First-principles data

| Compound | Space group | System | Functional | Remark | Result |
|---|---|---|---|---|---|
| indium monophosphide | F-43m | Sn on In's site at the coherent twin boundary on (111), twinned by rotation, not reflection, net charge +1 | PBEsol on rescaled r2SCAN geometries (VASP) | not checked against measurements; uncertain by about 0.005 eV from the potential step across the fault | segregation energy (on the site nearest the fault plane, negative if bound, from the side of the polar fault on which the guest's energy is lower) 0.014 eV; segregation energy (on the lowest site near the fault, negative if bound, from the side of the polar fault on which the guest's energy is lower) -0.002 eV |
| gas-phase reaction SnCl3(OEt) → SnCl2(OEt) + Cl | - | - | PBE0-D3(BJ) | - | bond dissociation enthalpy at 298 K 344.3 kJ/mol; reaction entropy at 298 K and 1 bar 140 J/(mol K) |
| fluorinated α-Al2O3(0001) with 10.2 F/nm² | - | reaction Al(CO)2* + 3 F* → Al vacancy + AlF3(CO)2(g) at a top Al atom (originally bonded to 3 F and 3 O), reconstructed surface, 1.37 nm² cell | ωB97M-V//r2SCAN+rVV10 | not checked against measurements; a state may be metastable; the starting site has a lower form; the surface has many rebuilt forms, and lower ones may exist | desorption energy of the etch product 4.30 eV |
| 4H-carborundum | - | P_Si center, 4H polytype, quasicubic silicon site, +1 charge state | DFT (r2SCAN) | - | distance from P to C (the 4 nearest C) 1.82 Å; stretching force constant between P and C (the 4 nearest C) 10.1 eV/Å² |
| gas-phase dissociation Ag(PMe3) → Ag + PMe3 | - | - | PBE0-D3(BJ)//ωB97X-D3(BJ) | not checked against measurements | bond dissociation energy at 0 K 0.54 eV |
| hafnium(IV) oxide | Pca2_1 | C_O center, defect charge +3, S = 1/2, O position (4 × Hf, d_avg = 2.18 Å), ~C1 point symmetry | PBEsol on HSE06 geometries | the electron may be partly the host's own | net spin on all the C atoms 0.52 electrons; net spin on all the Hf atoms 0.17 electrons; net spin on all the O atoms 0.30 electrons |
| initially bare TiN(100), after adsorbing 8.4 Br per nm² | - | removal of one surface atom as TiBr4(g), 0.71 nm² cell | rev-vdW-DF2//r2SCAN+rVV10 | not checked against measurements; an upper bound | removal energy (at the easiest site found, with any ligands taken from the surface) 2.90 eV |
| the gas-phase reaction W(NtBu)2(NEt2)2 → W(NtBu)2(NEt2) + NEt2 | - | - | PBE0-D3(BJ) | not checked against measurements | bond dissociation enthalpy at 298 K 346.3 kJ/mol; reaction entropy at 298 K and 1 bar 213 J/(mol K) |
| copper–tungsten neutral-atom pair in isolation | - | most stable electronic state found, plus sign indicates excess positive charge on the W side | scalar-relativistic r2SCAN | - | dipole moment (0.8 Å apart) 3.13 D; dipole moment (0.9 Å apart) 3.19 D; dipole moment (1 Å apart) 3.11 D; dipole moment (1.1 Å apart) 2.10 D; dipole moment (1.2 Å apart) 2.09 D; dipole moment (1.3 Å apart) 2.05 D |
| Ag_i in amorphous TaB2 | - | largest-void insertion with ionic relaxation, mean of the per-site values | DFT (r2SCAN) | not checked against measurements; a learned potential made the glass | solution energy (against bulk Ag) 2.93 eV |
| rubidium–cesium neutral-atom pair in isolation | - | unrestricted formalism, lowest electronic state obtained | scalar-relativistic r2SCAN | - | net number of unpaired spins (2 Å apart) 0.00; net number of unpaired spins (2.2 Å apart) 0.00; net number of unpaired spins (2.4 Å apart) 0.00; net number of unpaired spins (2.6 Å apart) 0.00; net number of unpaired spins (2.8 Å apart) 0.00; net number of unpaired spins (3 Å apart) 0.00 |
| amorphous InGaZnO4 (cooled at 3 K/ps) | - | In atom (bonded to 6 O; 3.19 Å from the defect) at an O vacancy holding one H (charge -1; as H on metal; the missing O was bonded to 2 Ga and 1 Zn; nearest metals Zn at 1.4 Å, Ga at 1.4 Å, Ga at 2.0 Å, Zn at 3.4 Å and Zn at 3.7 Å) | DFT (r2SCAN) | not checked against measurements; a learned potential made the glass; it may ionize in a larger cell; metals trap two of the electrons, and in HSE06 such forms are almost never as stable as charge +1; without the cell's charged background, about 0.2 eV higher per unit of positive charge; with the core hole its sign may differ | initial-state In 1s binding-energy shift (relative to its element's mean in the defect-free film) 0.34 eV; initial-state In 1s binding-energy shift (relative to the same atom without the defect) 0.15 eV |
| Co substituting for Al at the Σ5 (210)[001] symmetric tilt grain boundary in L12 Al3Sc | - | 0.89 solute atoms per nm² | DFT (r2SCAN) | not checked against measurements | segregation energy from the same sort of site in bulk Al3Sc (negative if bound) (most stable site) -0.93 eV |
| Cu cluster (n = 3) deposited on α-cristobalite SiO2(101) with 4.9 Q³ (single) silanols per nm² | - | lowest-energy flat-lying configuration | r2SCAN+rVV10 | may include a change of the surface itself | shortest Cu-Cu distance within the cluster 2.24 Å; shortest distance to a surface O atom 1.99 Å; net Bader charge on the cluster 0.10 e; net Hirshfeld spin moment on the cluster 0.7 μB; adhesion energy against the free cluster frozen in this shape (positive if bound) 1.74 eV |
| held-flat layered hexagonal GaN with O on the anion sublattice (12.5% of sites) and compensating vacancies on the cation sublattice (4.17% of sites) | - | no applied stress or strain, modeled with a Ga46N42O6 cell | r2SCAN+rVV10 | - | mean Bader charge of Ga 1.73 e; mean Bader charge of N -1.71 e; mean Bader charge of O -1.33 e |
| surface decomposition of SiHI3* to SiI3* + H* on the Si termination of tetragonal-phase MoSi2(112) | - | - | r2SCAN+rVV10//rev-vdW-DF2 | the same calculation in rev-vdW-DF2 missed its lab check; further bonds break past the saddle | energy of the transition state relative to the gas-phase reactant -0.46 eV |